{"compound": "amorphous SiO₂ with 4.1 OH/nm²", "system": "reaction Ru(PhEt)(Et-chd) → Ru(PhEt)* + Et-chd (Ru(PhEt)(Et-chd) = (1-ethyl-1,4-cyclohexadiene)(ethylbenzene)ruthenium) at a full inhibitor layer of (dimethylamino)trimethylsilane (bound by SiMe3(NMe2) + H* → SiC3H9* + C2H7N; 2.8 per nm²), cell footprint 1.45 nm², gas pressure set to 10 Pa", "method": "transition-state theory on r2SCAN+rVV10", "remark": "not checked against measurements; a higher saddle may lie on the way; crowded by its periodic images; from a constrained structure, not a true saddle; one patch of a glass that a learned potential made; the constraint may raise the top; the slab has a lower form; the top is only rough; with estimated vibrations", "Arrhenius activation energy of the surface reaction starting from the adsorbed state at 250 °C [eV]": 3.99, "log10 of the prefactor of the reaction from the adsorbed state in s⁻¹ at 250 °C": 13.1, "log10 of the forward rate constant from the adsorbed state (s⁻¹) at 250 °C": -25.4}